Calculated properties

crystal; symmetry; case; functional; remark; result
BaPdAs2; No. 63; r2SCAN structure, axes c < a < b; LAK; -; "areal ballistic conductance for transport normal to the (001) plane 0.395 ×10¹⁵ S/m²; areal ballistic conductance for transport normal to the (100) plane 0.327 ×10¹⁵ S/m²; areal ballistic conductance for transport normal to the (010) plane 0.145 ×10¹⁵ S/m²; areal ballistic conductance for transport normal to the (110) plane 0.320 ×10¹⁵ S/m²; areal ballistic conductance for transport normal to the (101) plane 0.389 ×10¹⁵ S/m²; areal ballistic conductance for transport normal to the (011) plane 0.386 ×10¹⁵ S/m²"
Al2NiSc; No. 63; -; HSE06; not checked against measurements; "areal ballistic conductance for transport normal to the (001) plane 0.355 ×10¹⁵ S/m²; areal ballistic conductance for transport normal to the (100) plane 0.550 ×10¹⁵ S/m²; areal ballistic conductance for transport normal to the (010) plane 0.415 ×10¹⁵ S/m²; areal ballistic conductance for transport normal to the (110) plane 0.558 ×10¹⁵ S/m²; areal ballistic conductance for transport normal to the (101) plane 0.505 ×10¹⁵ S/m²; areal ballistic conductance for transport normal to the (011) plane 0.411 ×10¹⁵ S/m²"
LaIr3B2; No. 191; r2SCAN structure; LAK; -; "areal ballistic conductance for transport normal to the (0001) plane 0.474 ×10¹⁵ S/m²; areal ballistic conductance for transport normal to the (10-10) plane 0.329 ×10¹⁵ S/m²; areal ballistic conductance for transport normal to the (11-20) plane 0.326 ×10¹⁵ S/m²; areal ballistic conductance for transport normal to the (10-11) plane 0.444 ×10¹⁵ S/m²"
YNi4As2; P42/mnm; r2SCAN structure; LAK; -; "areal ballistic conductance for transport normal to the (001) plane 0.545 ×10¹⁵ S/m²; areal ballistic conductance for transport normal to the (100) plane 0.383 ×10¹⁵ S/m²; areal ballistic conductance for transport normal to the (110) plane 0.391 ×10¹⁵ S/m²; areal ballistic conductance for transport normal to the (101) plane 0.517 ×10¹⁵ S/m²; areal ballistic conductance for transport normal to the (111) plane 0.498 ×10¹⁵ S/m²"
SrZn5; No. 62; r2SCAN structure, axes b < c < a; r2SCAN; -; areal ballistic conductance for transport normal to the (111) plane 0.385 ×10¹⁵ S/m²
CaAg2; No. 74; r2SCAN structure, axes a < b < c; HSE06; -; areal ballistic conductance for transport normal to the (111) plane 0.546 ×10¹⁵ S/m²
Y4PdGa12; No. 229; r2SCAN structure; LAK; -; "areal ballistic conductance for transport normal to the (001) plane 0.284 ×10¹⁵ S/m²; areal ballistic conductance for transport normal to the (110) plane 0.284 ×10¹⁵ S/m²; areal ballistic conductance for transport normal to the (111) plane 0.289 ×10¹⁵ S/m²"
A15 Mo3Si; Pm-3n; -; LAK; not checked against measurements; "areal ballistic conductance for transport normal to the (001) plane 0.817 ×10¹⁵ S/m²; areal ballistic conductance for transport normal to the (110) plane 0.773 ×10¹⁵ S/m²; areal ballistic conductance for transport normal to the (111) plane 0.771 ×10¹⁵ S/m²; mean ballistic G/A, averaged over all planes 0.788 ×10¹⁵ S/m²"